Calculated properties

[transition-state theory on r2SCAN+rVV10] methylated amorphous SiO2 with 2.8 × 10¹⁴ Si-CH3/cm² and 1.4 × 10¹⁴ OH/cm² (SiOCH model), reaction [C2H3O2]* + Ru(C6H6)(chd) → [C2H3O2]Ru(C6H6)* + chd (Ru(C6H6)(chd) = (benzene)(1,3-cyclohexadiene)ruthenium) at a full inhibitor layer of acetic acid (bound by AcOH + OH* → C2H3O2* + H2O; 0.7 per nm²), surface cell area 1.45 nm², p = 10 Pa (remark: not checked against measurements; from a constrained structure, not a true saddle; one patch of a glass that a learned potential made; the products lie above the transition state; the slab may have a lower form; with estimated vibrations): log10(A / s⁻¹) for the reaction from the adsorbed state at 250 °C = 11.5, common logarithm of the forward reaction rate coefficient (per second, from the adsorbed state) at 250 °C = -18.9
[transition-state theory on r2SCAN+rVV10] clean Ru(0001) surface, reaction HfCpCl3 → C5H4Cl3Hf* + H* (by C-H scission; HfCpCl3 = trichloro(cyclopentadienyl)hafnium) at a full inhibitor layer of (dimethylamino)trimethylsilane (bound by SiMe3(NMe2) → SiC5H14N* + ½ H2; 1.9 per nm²), surface cell area 1.57 nm², p = 10 Pa (remark: not checked against measurements; from a constrained structure, not a true saddle; the inhibitors move aside, over an unknown barrier; the top may be a constrained point on the way into the layer; with estimated vibrations): log10(A / s⁻¹) for the reaction from the adsorbed state at 250 °C = 12.1, common logarithm of the forward reaction rate coefficient (per second, from the adsorbed state) at 250 °C = 4.0